Simulation summary

Formula  Symmetry  System  Functional  Remark  Result
HfSeH2  No. 160  Sb on the Se site, on 1 of 16 sublattice sites  hybrid DFT (HSE06)  doubtful: it includes the strain energy of another functional's geometry  substitution energy 2.89 eV
SrGe2I6  No. 12  -  r2SCAN+rVV10  -  volume 39.2 Å³/atom
Ba2LaRuO6  No. 148  Rb on the Ba site, on 1 of 6 sublattice sites  DFT-PBEsol  not the ground state  substitution energy 3.30 eV
CsRb2IrO4  I-4m2  neutral O interstitial, 32-atom cell  DFT (r2SCAN)  -  largest shift of a host atom 1.771 Å
Sc4Rh2CoPd  R-3m  -  DFT (r2SCAN)  -  calculated band gap 0.00 eV
MgCN2  No. 166  Co on the Mg site, on 1 of 16 sublattice sites  AM05  doubtful  calculated widest gap near the Fermi level 1.348 eV
Ir7SbSi10  No. 1  dopants far apart  PET-OMAD-S (machine-learned potential)  doubtful: the cells may differ in a second way, such as a distortion that only some of them made, so their differences needn't come from the stated change  interaction energy of the pair (negative for attraction) 0.540 eV
ZrCrB  P4/nmm  (001) surface, 20.1 Å film  DFT (r2SCAN)  -  work function 3.62 eV
Pd2Te3 (10-11) surface  No. 167  d_slab = 11.5 Å  DFT-PBEsol  -  surface energy 0.55 J/m2
IrCuAl2  No. 67  Pb on the Ir site, doped with 25% lead  DFT (r2SCAN)  -  density of states within about 0.4 eV of the Fermi level 0.286 states/eV per atom
Ti8TaWCo6  No. 139  -  EAM (force field)  -  bulk modulus 137 GPa
ScHfP2 (11-20) surface  No. 166  d_slab = 12.9 Å  hybrid DFT (HSE06)  doubtful: it includes the strain energy of another functional's geometry  surface energy 1.71 J/m2
La2I5 (001) surface  No. 11  d_slab = 14.7 Å  DFT (r2SCAN)  -  mean distance to the nearest neighbour 3.255 Å; distance between the film's outermost nuclei 13.22 Å; shortest distance between two atoms 3.201 Å
ordered Li2S0.5Se0.5  No. 123  neutral Se self-interstitial, 48 atoms per supercell  hybrid DFT (HSE06)  -  calculated widest gap near the Fermi level 3.359 eV; calculated gap between filled and empty levels 3.359 eV
Al5PSb4  Imm2  neutral Sb-on-Al antisite (next to 2 P and 2 Sb), 70-atom cell  HISS+SOC  -  calculated widest gap near the Fermi level 1.435 eV; calculated gap between filled and empty levels 1.435 eV
Ga3AlAsSb3  P1  Te substituting for Sb (site 2 of 3), 1 in 12  DFT-PBEsol  doubtful  substitution energy 0.15 eV
Rh2Ni3 (10-11) surface  No. 166  d_slab = 8.9 Å  DFT (r2SCAN)  -  surface energy 2.39 J/m2
CsRbBi2S4  C2  (100) surface, 19.6 Å film  mBEEF  doubtful: it includes the strain energy of another functional's geometry  surface energy 0.25 J/m2
HgZnS2  Pna21  -  HSE12s  -  calculated band gap 1.84 eV
CdHg2Te3  No. 25  neutral Cd vacancy defect, 24-atom simulation cell, with respect to the elemental phases  hybrid DFT (HSE06)  doubtful: it includes the strain energy of another functional's geometry  formation energy 3.08 eV
Mg12RhIn3  No. 123  Ga on the In site (site 2 of 2), on 1 of 6 sublattice sites  optPBE-vdW  -  density of states within about 0.4 eV of the Fermi level 0.438 states/eV per atom
Ti2TaSi6  No. 21  neutral Si vacancy defect (10-fold site), 36 atoms per supercell  hybrid DFT (HSE06)  -  density of states within about 0.4 eV of the Fermi level 0.296 states/eV per atom
SrAgBiSe3 (010) surface  No. 11  d_slab = 8.4 Å  r2SCAN+D3(BJ)  -  surface energy 0.65 J/m2
Ag4In (10-11) surface  No. 166  d_slab = 5.1 Å  PET-OMat-S (machine-learned potential)  -  surface energy 0.59 J/m2
Nb4WAl  No. 12  -  DFT (r2SCAN)  -  density 9.266 g/cm³; mean distance to the nearest neighbour 2.771 Å; lattice constant a 10.00 Å; lattice constant b 3.325 Å; lattice constant c 6.567 Å; β of the conventional cell 107.1 °
Ga2AlAs3 (010) surface  No. 9  d_slab = 3.5 Å  HISS+SOC  doubtful: it includes the strain energy of another functional's geometry  surface energy 0.55 J/m2
MgMoPd6  No. 123  Li on the Pd site (next to 4 Mo and 8 Pd), on 1 of 24 sublattice sites  BEEF-vdW  -  density of states within about 0.4 eV of the Fermi level 0.599 states/eV per atom
CdZn2Se2Te  P3m1  neutral Zn vacancy (next to 1 Se and 3 Te), 24-atom cell, from the pure elements  optB86b-vdW  doubtful: it includes the strain energy of another functional's geometry  formation energy 2.21 eV
Ba3V2O8  R-3m  Lu substituting for V, 1 in 4  hybrid DFT (HSE06)  -  lattice constant a 5.907 Å; lattice constant c 21.38 Å; mean distance from the doped site to its 4 nearest neighbours 2.102 Å; change in volume per atom 4.091 %
TaNb3C2N2 (11-20) surface  No. 187  d_slab = 7.5 Å  mBEEF  -  calculated band gap 0.00 eV
Ga6P2As3Sb (010) surface  No. 8  d_slab = 6.0 Å  hybrid DFT (HSE06)  -  calculated band gap 1.34 eV
Hf2TiAl3 (10-10) surface  No. 194  d_slab = 13.9 Å  hybrid DFT (HSE06)  doubtful: it includes the strain energy of another functional's geometry  surface energy 1.81 J/m2